Computed values

* AgMg2InS4 (#8): r2SCAN (remark: signs depend on the cell's orientation) piezoelectric matrix element e11 (stress-charge form) 0.37 C m⁻², piezoelectric matrix element e12 (stress-charge form) -0.11 C m⁻², piezoelectric matrix element e13 (stress-charge form) 0.09 C m⁻², piezoelectric matrix element e15 (stress-charge form) 0.38 C m⁻², piezoelectric matrix element e24 (stress-charge form) -0.11 C m⁻², piezoelectric matrix element e26 (stress-charge form) -0.11 C m⁻²
* silicon diselenide (#122): r2SCAN+rVV10 mean phonon frequency ⟨ω⟩ for Si atoms 364 cm⁻¹, mean phonon frequency ⟨ω⟩ for Se atoms 146 cm⁻¹
* CaYPt2 (P4/mmm): r2SCAN intraband plasma frequency Ω_p 6.1 eV, root-mean-square Fermi velocity 0.87 ×10⁶ m/s, DOS at E_F summed over both spin channels 0.40 per eV per atom, EPC constant λ 0.21, λ_tr 0.23, λ_tr-weighted median phonon energy 7.7 meV
* HfS2 (P63/mmc): r2SCAN and r2SCAN+rVV10 (remark: has imaginary modes) low-frequency dielectric constant 23; vs experimental value: HfS2 (CdI2 type, P-3m1): static permittivity = 23.1 (in the basal plane, 298 K, from oscillator fit to reflectance, infrared reflectance)
* lithium zinc germanate (#31), calculated at 600 K: r2SCAN wavenumber below which vibrational modes carry 50% of the heat current 72 cm⁻¹, wavenumber below which vibrational modes carry 90% of the heat current 181 cm⁻¹
* Ag2BeSiTe4 (#82): r2SCAN and r2SCAN+rVV10 largest component of the Pockels tensor 5.57 pm/V, maximum electro-optic figure of merit n³r 152 pm/V, maximum n³r/ε with ε along the applied field 14.3 pm/V
* TiAl2 (Cmmm): r2SCAN mean phonon frequency ⟨ω⟩ for Ti atoms 233 cm⁻¹, mean phonon frequency ⟨ω⟩ for Al atoms 279 cm⁻¹
* InAs3O9 (#9), holes: r2SCAN + SOC thermopower at 600 K for a doping level of 1e+18 cm⁻³ 743 μV K⁻¹, thermopower at 600 K for a doping level of 1e+19 cm⁻³ 545 μV K⁻¹, thermopower at 600 K for a doping level of 1e+20 cm⁻³ 347 μV K⁻¹, thermopower at 600 K for a doping level of 1e+21 cm⁻³ 154 μV K⁻¹
* ScIn3S6 (R3), electrons: HSE06 + SOC thermopower at 600 K for a doping level of 1e+18 cm⁻³ -428 μV K⁻¹, thermopower at 600 K for a doping level of 1e+19 cm⁻³ -246 μV K⁻¹, thermopower at 600 K for a doping level of 1e+20 cm⁻³ -125 μV K⁻¹, thermopower at 600 K for a doping level of 1e+21 cm⁻³ -64 μV K⁻¹
* K2Zn2Si8O19 (#5): r2SCAN NLO coefficient d_powder 0.21 pm/V, largest nonlinear optical coefficient d with fundamental and second harmonic polarised in the same direction 0.32 pm/V, Miller δ 0.065 pm/V
* Sr3In5 (Cmcm): r2SCAN ρ(300 K) 43 μΩ cm
* YRh2B2C (I4/mmm): r2SCAN frequency of the highest phonon mode 1278 cm⁻¹, DOS-weighted average phonon frequency ω_av 356 cm⁻¹, Debye temp. (from avg. phonon frequency) 683 K, width of the widest forbidden frequency range between phonon bands 396 cm⁻¹, phonon zero-point energy E_ZP 66.2 meV per atom, c_v at 298 K 0.354 J g⁻¹ K⁻¹